TiSi [Pnma], Ar migration by the interstitial mechanism by PBEsol on rescaled r²SCAN geometries (remark: not checked against measurements; the small cell strains the interstitial, raising its energy; the small cell strains the saddle, raising its energy; one hop wasn't confirmed by a DFT saddle, so a barrier may be higher) -> [010] migration barrier ΔE_mig without zero-point vibrational energy (ZPVE) 1.29 eV, migration energy Em along [010] including r2SCAN ZPE 1.28 eV